Calculated properties

* ordered Mo0.5W0.5Ge [#4]: DFT (PBEsol) near-Fermi-level density of states (DOS, window half-width ≈ 0.2 eV) 0.665 states/eV per atom
* HfNbN2 [P4/mmm]: rSCAN near-Fermi-level density of states (DOS, window half-width ≈ 0.2 eV) 0.427 states/eV per atom, average electron speed at the Fermi level 8.354 10⁵ m/s
* ScHfB2 [#26], on the lattice of HfTiB2: DFT (PBEsol) near-Fermi-level density of states (DOS, window half-width ≈ 0.2 eV) 0.644 states/eV per atom
* W5Ti2 [#69], +2% uniaxial strain along [100], other dimensions held: DFT (PBEsol) near-Fermi-level density of states (DOS, window half-width ≈ 0.2 eV) 0.864 states/eV per atom, strain energy per atom 7.715 meV atom⁻¹, uniaxial tensile stress (negative in compression) 7.894 GPa
* Ga2PtIrSc4 [#166]: AM05 near-Fermi-level density of states (DOS, window half-width ≈ 0.2 eV) 0.491 states/eV per atom
* IrTi2HfSi4 [#6], +2.4% biaxial strain in the (001) plane: DFT (PBE) near-Fermi-level density of states (DOS, window half-width ≈ 0.2 eV) 0.513 states/eV per atom, strain energy per atom 11.20 meV atom⁻¹, direction-averaged in-plane stress σip (positive for tension) 4.955 GPa
* MoZrCN [#156], +4.5% shear strain between [0001] and [11-20]: DFT (LDA) near-Fermi-level density of states (DOS, window half-width ≈ 0.2 eV) 0.697 states/eV per atom, average electron speed at the Fermi level 3.210 10⁵ m/s
* Ni6PtFe [#25]: DFT (r2SCAN) near-Fermi-level density of states (DOS, window half-width ≈ 0.2 eV) 1.085 states/eV per atom, spin polarization P close to the Fermi level -73.61 %, maximum site-projected spin moment 3.175 μB
* NiMg2 [#140]: DFT (LDA) (remark: doubtful) near-Fermi-level density of states (DOS, window half-width ≈ 0.2 eV) 0.315 states/eV per atom
* TaTi3Si4 [Pmmm], +1.2% biaxial strain in the (100) plane: DFT (LDA) near-Fermi-level density of states (DOS, window half-width ≈ 0.2 eV) 0.574 states/eV per atom, strain energy per atom 2.585 meV atom⁻¹, direction-averaged in-plane stress σip (positive for tension) 2.709 GPa
* WCrN2 [#187], -1.5% biaxial strain in the (0001) plane, other dimensions held: DFT (PBE) near-Fermi-level density of states (DOS, window half-width ≈ 0.2 eV) 0.758 states/eV per atom, average electron speed at the Fermi level 3.626 10⁵ m/s, maximum site-projected spin moment 0.000 μB
* Ti2ZrNbSi4 [#47], +1.6% uniaxial strain along [001]: DFT (PBEsol) near-Fermi-level density of states (DOS, window half-width ≈ 0.2 eV) 0.524 states/eV per atom, strain energy per atom 1.598 meV atom⁻¹, uniaxial tensile stress (negative in compression) 2.322 GPa